First-principles data

orthorhombic CdCsRbSnTe4 [I222, No. 23]
functional: PET-MAD-S 1.6+D3(BJ) (machine-learned potential)
average volume per atom: 37.4 Å³/atom

cubic Co7Ge6Hf4 [Im-3m, No. 229], cadmium dopant on a germanium site, 8.33% Cd
functional: WC
density of states N(E) averaged over approximately EF ± 0.4 eV: 0.461 states/eV per atom

(001)-oriented tetragonal Fe4P2Sc surface [P42/mnm, No. 136], 3.5 Å film
functional: PBEsol
surface energy: 2.74 J m⁻²

tetragonal In2Rh2Zn [P4/mbm, No. 127], neutral indium-site vacancy, 30-atom cell
functional: HSE06
density of states N(E) averaged over approximately EF ± 0.4 eV: 0.254 states/eV per atom

AuCaZn3, (100) surface slab, about 8 Å thick, with Pt for the outermost Au
functional: HSE06
WF: 3.21 eV

Mg2GdAg [I4/mmm], Sn substituting for Mg, 1 in 16
functional: r²SCAN
remark: doubtful
density of states N(E) averaged over approximately EF ± 0.4 eV: 0.419 states/eV per atom

A15 niobium-germanium [Pm-3n, No. 223], gadolinium dopant on a niobium site, 1 in 24
functional: HSE06
remark: doubtful: the cell isn't fully relaxed
substitution energy E_sub: 1.62 eV

cubic C6Mn23 [Fm-3m, No. 225], cobalt dopant on a manganese site (3-fold site), 1 in 23
functional: PBEsol
remark: doubtful
substitution energy E_sub: 0.29 eV

monoclinic BaGaO5Ta [C2/c, No. 15], lead dopant on a gallium site, 1 in 4
functional: r2SCAN0
theoretical E_LUMO − E_HOMO: 2.037 eV
total magnetic moment per cell: 1 μB
highest spin moment of any atom: 0.185 μB

VMoO5 [P4/n], Sb substituting for V, 1 in 4
functional: HSE06
theoretical E_LUMO − E_HOMO: 1.112 eV
total magnetic moment per cell: 2 μB
highest spin moment of any atom: 0.751 μB

orthorhombic Ca3SSi [Imma, No. 74]
functional: r²SCAN
θD from elastic constants: 317.4 K

(010)-oriented wolframite-type magnesium molybdate surface, 17.1 Å film
functional: mBEEF
remark: doubtful: it includes the strain energy of another functional's geometry
surface energy: 0.46 J m⁻²

(110)-oriented tetragonal NbRh3Ti2 surface [P4/mmm, No. 123], 8.2 Å film
functional: optB88-vdW
density of states N(E) averaged over approximately EF ± 0.2 eV: 0.909 states/eV per atom

Cr3Si-type PtV3, palladium dopant on a vanadium site, 1 in 24
functional: PBEsol
substitution energy E_sub: 0.24 eV

(11-20)-oriented rhombohedral InSTi2 surface [R3m, No. 160], 8.4 Å film
functional: r²SCAN
remark: doubtful: it includes the strain energy of another functional's geometry
surface energy: 1.29 J m⁻²

monoclinic GaIn4Se2Te3 [C2/m, No. 12], neutral gallium on the indium site (site 1 of 2), 30-atom cell, from the pure elements
functional: MS-PBEl
remark: doubtful: it includes the strain energy of another functional's geometry
ΔEf: 0.19 eV